At the CCSD(T)//ωB97X-D3(BJ) level, the gas-phase dissociative ionization e⁻ + BMeCl2 → BMeCl + Cl⁺ + 2 e⁻ (remark: not checked against measurements) shows a thermochemical threshold energy at 0 K of 18.08 eV.

At the r2SCAN-D4/SMD//B3LYP-D4 level, the aqueous wet-etch step in which two HF together break the Ta-O bond of the Ta2O5 model TaO(OH)2-OTaO(OH)2 (extra explicit H2O: 3, etchant: 1 mol/L, preassociated, pathway: metal binds incoming ligand first) (remark: this method missed its lab check; includes the metal's uptake of water; the metal may hold too few waters; forms with a further bridge, which can be much lower, were left out) shows a Gibbs energy of the fourth transition state relative to the separated reactants (2 H transfers, 25 °C) of -100.7 kJ/mol, a Gibbs energy of the fourth intermediate relative to the separated reactants (with the bond whole and a new group other than water on the metal, 25 °C) of -146.1 kJ/mol, a Gibbs energy of the fifth transition state relative to the separated reactants (2 H transfers, 25 °C) of -106.6 kJ/mol, a Gibbs energy of the fifth intermediate relative to the separated reactants (with the bond whole and a new group other than water on the metal, 25 °C) of -108.0 kJ/mol and a Gibbs energy of the product complex relative to the separated reactants (25 °C) of -138.9 kJ/mol.

At the r2SCAN+rVV10 level, an O atom (in CH3O2S; bonded to S, and to W of the surface; one of 2 alike) of reacted MeSO3H (split into CH3O2S (on W) and OH (on W)) on bare W(110) surface (areal coverage of 0.88 per square nanometer) (remark: other products may be lower) shows a bond length O-S of 1.54 Å, a bond length O-W (to the surface) of 2.15 Å and a height above the adsorbate-free surface's top heavy atom of 2.2 Å.

At the PBEsol level, HfO2:Y,Nb (6.25 and 6.25 cat%, respectively) in the monoclinic P21/c phase (-2% biaxial strain relative to the polar phase's (001) plane, lowest-energy orientation for this phase, one Hf28Y2Nb2O64 SQS cell) (remark: not checked against measurements) shows a mean static permittivity (at fixed strain) of 18.2, a static permittivity normal to the film (at fixed strain, with its long axis along the film's normal and its twofold axis in the film's plane) of 15.4, a mean optical permittivity of 5.09, a lowest principal static permittivity (at fixed strain) of 15.1, a middle principal static permittivity (at fixed strain) of 19.3 and a highest principal static permittivity (at fixed strain) of 20.3.

According to r2SCAN on r2SCAN+rVV10 geometries, a substrate-free ZrO2 film 8 cation layers thick, cut parallel to the (011) plane of the monoclinic P21/c crystal (O → NH substitution, 3 per 38 Å² on each side) (remark: not checked against measurements; sensitive to the arrangement of H) has a magnitude of the difference between its faces' vacuum levels of 0.00 eV.

At the r²SCAN level, O_i in beta-silicon nitride (space group P6_3/m) (M_tot = 0 μ_B at q = 0, M_tot = 1 μ_B at q = -1) (remark: one charge is never the lowest (negative U); from an extrapolated curve; such values missed their lab check) shows a relaxation energy (charge 0, from the geometry of charge -1) of 2.26 eV, a Huang Rhys factor (charge 0, from the geometry of charge -1) of 25, a relaxation energy (charge -1, from the geometry of charge 0) of 3.65 eV and a Huang Rhys factor (charge -1, from the geometry of charge 0) of 65.

At the harmonic transition-state theory on rev-vdW-DF2 level, the reaction Ti(CH3CH(CH3)O)* → Ti(CH3C(CH3)O)* + H* on N/Ti-terminated TiN(100) (remark: this method missed its lab check on barriers; the barrier may be too low, as DFT didn't follow the whole path) shows a log10 of the forward rate constant in s⁻¹ (200 °C) of 5.1, a log10 of the forward rate constant in s⁻¹ (300 °C) of 6.6, a log10 of the forward rate constant in s⁻¹ (400 °C) of 7.7 and a log10 of the backward rate constant in s⁻¹ (300 °C, per site at unit coverages) of 13.1.

According to r2SCAN+rVV10//rev-vdW-DF2, MoO(OH)* + H* → MoO* + H2O* on Si-terminated Mo3Si(110) (remark: the same calculation in rev-vdW-DF2 missed its lab check; the saddle is only one stage's, and another may be higher; DFT didn't follow the whole path) has an activation barrier from the separately adsorbed reactants of 1.19 eV.